DFT results

Formula & Symmetry & Case & Functional & Result & observed \\
\hline
cesium bromide & Pm-3m & fixed TlBr cell & r2SCAN & elastic modulus C44 29.66 GPa; Poisson's ratio from the Hill-averaged bulk and shear moduli 0.299; polycrystalline longitudinal sound velocity 3.671 km s⁻¹; polycrystalline shear wave velocity 1.966 km s⁻¹; Debye temperature (elastic) 206.1 K & unstrained CsBr (CsCl type, Pm-3m): longitudinal speed of sound = 2.478 km/s (single crystal, 298 K, Hill average of single-crystal constants, ultrasonic pulse), transverse speed of sound = 1.408 km/s (single crystal, 298 K, Hill average of single-crystal constants, ultrasonic pulse), Debye temperature = 118 K (298 K, diffraction, X-ray Debye-Waller factors); unstrained CsBr (cubic, Pm-3m): Poisson's ratio = 0.26 (293 K, polycrystal average from single-crystal data) \\
TiHfN2O & Cm & - & PBEsol & orientationally averaged effective hole mass (harmonic average) 0.787 m₀ & - \\
ordered Ge0.25Si0.75O2 & P2/m & - & rigid-ion Morse (force field) & volume per atom 9 A^3/atom & - \\
In2Ga2P3As & R3m & -3% uniaxial strain along [0001] & GFN1-xTB (tight binding) & volume per atom 24 A^3/atom & - \\
In2MgH8 & P-3m1 & - & GW (G₀W₀@PBE) & calculated energy gap 5.1 eV & - \\
ordered MoS1.75Se0.25 & P3m1 & at 4 gigapascals & PBE+D3(BJ) & lattice parameter a 3.129 Å; lattice parameter c 23.40 Å; ρ_calc 5.751 g/cc; average nearest-neighbor distance 2.397 Å; d_min(Mo–first shell) 2.380 Å; longest center-to-vertex distance in the Mo coordination polyhedron 2.503 Å & - \\
SiGe2 & P3m1 & - & GFN1-xTB (tight binding) & volume per atom 23 A^3/atom & - \\
ZrHf5CN5 & Cm & uniaxially strained by -2.4% along [001] & PBEsol & volume per atom 11 A^3/atom & - \\